* AgHg₂GaTe₄ [Cm, no. 8]: HSE06+D3 theoretical smallest direct band-gap energy Eg,dir 0.38 eV, theoretical density 7.20 g/cm3, signed distance to the hull of all other phases (positive above) 30 meV atom⁻¹